First-principles data

Within r²SCAN-D4//ωB97X-D3(BJ), the gas-phase dissociative ionization e⁻ + HfBr(NMe2)2 → HfBr(NMe2) + NMe2⁺ (rearranged) + 2 e⁻ (remark: not checked against measurements; the spin-orbit correction may lower a closed shell slightly too much) is found to have a 0 K thermochemical threshold energy of 9.96 eV.

Within PBEsol on rescaled r²SCAN geometries, an extra C atom in amorphous Ru72B28 (mean over cells, without zero-point energy) (remark: not checked against measurements; for H in metallic glasses such barriers are mostly above the measured ones; a learned potential made the glass) is found to have a permeation activation energy per atom relative to diamond of 1.94 eV.

N on O's site next to interstitial Cu in α-Al2O3 [R-3c] (charge 0, atom: N with 4 Al at 1.85 to 1.97 Å and 1 Cu at 1.92 Å, part of the defect) was studied in r2SCAN meta-GGA, where its ground-state partial charge on nitrogen from Bader analysis equals -2.21 e.

A gain peak (mostly the O-H stretch of hydrogen-bonded OH bonded to three La) in the infrared difference spectrum (after less before, reacting groups only, field normal to the surface, 20 cm-1 line width) of the step O-H* + O-HfCl3* → (O)2HfCl2* + HCl (earlier: HfCl4 binds at O-H and loses Cl as HCl) on hydroxyl-terminated hexagonal La2O3(0001) with a surface OH density of 10.0 nm⁻² (cell covering 1.2 square nanometres) was studied in r²SCAN+rVV10 (remark: such values missed their lab check in r2SCAN+rVV10; one of several forms of this termination; the product may have lower forms), where its wave number (harmonic) equals 3532 1/cm.

Within HSE06-D3(BJ)//r²SCAN+rVV10, a neutral Bi atom on P's site in H:GaP(001)-2×2 (1 H atom per dimer, A_cell = 1.18 nm²) (remark: r2SCAN+rVV10 missed its lab check; includes a rearrangement of the surface) is found to have a segregation energy from the ninth atomic layer to the top atomic layer (a covered site) (negative if favourable) of -0.32 eV.

cadmium-doped c-BN (F-43m) (Cd on 1.56% of B sites, 1.3×10²¹ Cd atoms per cm³) (neutral dopants on a regular lattice, r2SCAN cell of the dopant-free crystal, SOC off) was studied in LAK on r²SCAN geometries (remark: not checked against measurements), where its energy shift of the bottom of the conduction band on doping, with the cores of the host atoms lined up equals 0.068 eV, its spectral weight retained by the conduction band edge equals 96 %, its Cd character at the bottom of the conduction band equals 2.9 % and its CBM exchange splitting ΔEex (minority − majority) equals 0.003 eV.

Within detailed balance with unit sticking on rev-vdW-DF2, CH3NHCCH adsorbed on Al/Cu-terminated θ-CuAl2(101) (remark: this method missed its lab check on binding energies) is found to have a lg(k_des/s⁻¹) at T = 200 °C of -8.8, a lg(k_des/s⁻¹) at T = 300 °C of -4.0 and a lg(k_des/s⁻¹) at T = 400 °C of -0.7.

Ge on Si's site next to Si on C's site in 4H-SiC [P63mc] (on the hexagonal site of Si and the quasi-cubic site of C, net spin 1 μB at charge +1 and 0 μB at charge 0) was studied in r2SCAN meta-GGA (remark: the same atoms are lower as another defect; such barriers missed their lab check, and real ones can be far lower), where its classical hole-capture energy barrier from the crossing of the configuration-coordinate curves, initial charge 0 equals 0.03 eV and its hole capture barrier from Marcus theory (initial charge state 0) equals 0.03 eV.

Within harmonic transition-state theory on optB88-vdW//rev-vdW-DF2, the reaction Ir(EtCp)(CO)2* → Ir(EtCp)(CO)* + CO* on Ir(111) precovered with 1.9 (EtCp) per nm² (1.61 nm² of surface per periodic cell) (remark: the same calculation in rev-vdW-DF2 missed its lab check on clean surfaces' barriers; an adsorbate's ring lies on the surface, and has nearly left its metal; may be too fast, as any rise to the separated fragments isn't counted) is found to have a log10 of the forward rate constant in s⁻¹ at 200 °C of 9.9, a log10 of the forward rate constant in s⁻¹ at 300 °C of 10.5 and a log10 of the forward rate constant in s⁻¹ at 400 °C of 10.9.

The etch step SF4(g) → F (on 1 Sn) + SF3 (on 1 O) (SF4 breaking its S-F bond) on bare rutile SnO2(110) (1.29 nm² cell) was studied in r²SCAN+rVV10 (remark: not checked against measurements; no saddle was found; sensitive to the slab's thickness), where its forward barrier from the starting geometry of the path equals 0.00 eV.

Within RPBE on r²SCAN geometries, sodium interstitial in amorphous Ir45Ta55 (seeded in the largest open-volume sites and relaxed, site-averaged) (remark: the same calculation in r2SCAN missed its lab check; a learned potential made the glass; single hops understate the barrier to diffusion) is found to have a lowest single-hop migration barrier of 1.43 eV.

centrosymmetric orthorhombic (Pbcn) HfO2 with Sn dopants on 6.25% of the metal sites (polar-phase (001) in-plane lattice, ε∥ = +2%, this phase in its lowest-energy epitaxial orientation, single quasirandom Hf30Sn2O64 supercell) was studied in DFT-LDA (remark: not checked against measurements), where its smallest pseudocubic lattice constant equals 5.077 Å, its intermediate pseudo-cubic cell parameter equals 5.290 Å and its pseudocubic long-axis length equals 5.465 Å.